Task: estimate the HSE06 result for a P dopant on an O site in Dy2O3 (space group Ia-3) (with the pure elements as reservoirs) (remark: an unsure finite-size correction; the guest's 4f shell is frozen; not checked against measurements).
Answer: formation energy at the VBM for charge state +7 -8.12 eV

Q: What does r2SCAN+rVV10 with HSE06 band edges + a polaron self-interaction correction give for a Gd dopant on a Cd site in ordered Mg0.75Cd0.25Te (space group P-43m) (an ordered alloy, in the growth that favours it most, with chemical potentials relative to the elements of -2.64 eV for Gd and 0 eV for Cd) (remark: the guest's 4f shell is frozen; not checked against measurements)?
A: The formation energy at the VBM for charge state 0 is 2.25 eV.

Task: estimate the r2SCAN+rVV10 with HSE06 band edges result for an Y dopant on a Cd site in sphalerite-type CdTe (in the growth that favours it most, with chemical potentials relative to the elements of -2.67 eV for Y and 0 eV for Cd) (remark: not checked against measurements).
Answer: formation energy at the VBM for charge state +1 -0.01 eV and energy of defect formation with the Fermi level at the gap centre 0.78 eV

Q: What does HSE06 give for interstitial Ta in As2Se3 (space group C2/m) (with the pure elements as reservoirs) (remark: a lower state may be missing; a hybrid suits this metal reservoir poorly; not checked against measurements)?
A: The formation energy at the VBM for charge state -1 is 0.97 eV.